DFT results

## a C vacancy near the interface of SiO2 on the polar faces of 4H-SiC (model 3), 6.4 Å into the 4H-SiC from interface 1, the Si face, (0001), of 4H-SiC against SiO2, at a site bonded to 4 Si
HSE06 hybrid DFT results
remark: one site in one model; this method missed its lab check
vertical 0-to--1 level measured from the valence band maximum of 4H-SiC: 3.22 eV
E_relax after vertical transition (0 → -1): 0.50 eV
vertical -1-to-0 level measured from the valence band maximum of 4H-SiC: 2.15 eV
E_relax after vertical transition (-1 → 0): 0.56 eV
mass-weighted atomic displacement on charge capture or emission, ΔQ (0/-1): 1.8 amu^½ Å